cubic O₃Sb₂ in Fd3̄m, #227; DFT (PBE); formation energy -1.28 eV per atom [experiment: formation enthalpy -708.8 kJ/mol (cubic, 298 K)]
BaNbS2 in P2/c; r2SCAN meta-GGA; formation energy -1.50 eV per atom
monoclinic Na₅O₆Os in C2/m, #12; r2SCAN meta-GGA; formation energy -1.62 eV per atom
Ba2LaAl2NbO9 in P-3m1; r2SCAN meta-GGA; formation energy -3.31 eV per atom
LaSn2 in P6/mmm; DFT (PBE); formation energy -0.52 eV per atom
orthorhombic Cs₂F₆Zr in Pnnm, #58; r2SCAN meta-GGA; formation energy -3.69 eV per atom
tetragonal Au₂Ca₄PbPt in I4/mmm, #139; r2SCAN meta-GGA; formation energy -0.76 eV per atom
tetragonal As₂NiU in P4/nmm, #129; r2SCAN meta-GGA; formation energy -0.77 eV per atom
orthorhombic Al₄BaIr₃Zn in Cmcm, #63; DFT (PBEsol); formation energy -0.57 eV per atom
tetragonal CoCrLiO₄ in P4₁, #76; r2SCAN meta-GGA; formation energy -1.92 eV per atom
hexagonal B₂LaMgNi₈ in P6/mmm, #191; r2SCAN meta-GGA; formation energy -0.34 eV per atom
tetragonal CrNiRh in P4mm, #99; r2SCAN meta-GGA; formation energy -0.03 eV per atom
monoclinic GaLa₂MnO₆ in C2/m, #12; r2SCAN+U; formation energy -3.02 eV per atom
Ti4TaC2N3 in R-3m; r2SCAN meta-GGA; formation energy -1.51 eV per atom
Li3P7 in R3m; r2SCAN meta-GGA; formation energy -0.37 eV per atom
LiScBr4 in Pmc21; r2SCAN+rVV10; formation energy -1.86 eV per atom
cubic Cs₂F₆LuNa in Fm3̄m, #225; r2SCAN+rVV10; formation energy -3.64 eV per atom
cubic Ca₂CdNa in Fm3̄m, #225; r2SCAN meta-GGA; formation energy -0.13 eV per atom
hexagonal F₄KLa in P6̄, #174; r2SCAN meta-GGA; formation energy -4.02 eV per atom
orthorhombic Cs₂I₉Rb₇ in Fmmm, #69; DFT (PBE); formation energy -1.48 eV per atom
orthorhombic Cl₃La₂N in Ibam, #72; r2SCAN+rVV10; formation energy -2.62 eV per atom
monoclinic HNaSe in P2₁/m, #11; r2SCAN meta-GGA; formation energy -0.71 eV per atom [experiment: HNaSe (II, R-3m): formation enthalpy -27.8 kcal/mol, or -0.402 eV/atom]
tetragonal Mn₃Zn₂ in P4/mmm, #123; r2SCAN meta-GGA; formation energy -0.10 eV per atom
YbAu in Cmcm; r2SCAN meta-GGA; formation energy -0.94 eV per atom